Formula, Symmetry, Case, Theory, Remark, N(E_F) [states/(eV atom)]
iridium, Fm-3m, "freestanding 0.39 nm thick membrane with (100) surface orientation, made, 2 ML thick", RPBE on rescaled r²SCAN geometries, the relaxation wasn't fully converged; functionals differ widely on its moments, 1.63